Calculations on Zn3ScAlO6 [R3m] with r2SCAN meta-GGA yield a net spin moment of 0.00 Bohr magnetons per atom.
Calculations on CoSbSe [Pmn21] with r2SCAN+rVV10 yield a net spin moment of 0.00 Bohr magnetons per atom.
Calculations on Y3Zn6Ga5 [Immm] with r2SCAN meta-GGA yield a net spin moment of 0.00 Bohr magnetons per atom.
Calculations on MgTa2S4 [Imm2] with r2SCAN meta-GGA yield a net spin moment of 0.00 Bohr magnetons per atom.